Calculations on ullmannite-type IrBiTe with r²SCAN yield a lowest optical phonon frequency at Γ (imaginary shown as negative) of 78.29 cm^-1, a Tr(κ<sub>L</sub>)/3 at 300 K of 11.92 W/m-K and an average lattice thermal conductivity of the isotopically pure crystal at 300 K of 12.06 W/m-K.
With PET-OMat-S (machine-learned potential), we obtain for ZrRhPdCu (space group Pmmm) a lowest optical phonon frequency at Γ (imaginary shown as negative) of 137.3 cm^-1.
With GGA-PBEsol, we obtain for Cd<sub>3</sub>HgS<sub>3</sub>Se (space group P3m1) a lowest optical phonon frequency at Γ (imaginary shown as negative) of 25.74 cm^-1 and a lattice thermal conductivity κ<sub>⊥</sub> (normal to c) at 300 K of 3.428 W/m-K.
Calculations on SnGeSi6 (space group Pm) with DFT-LDA yield a lowest optical phonon frequency at Γ (imaginary shown as negative) of 52.24 cm^-1.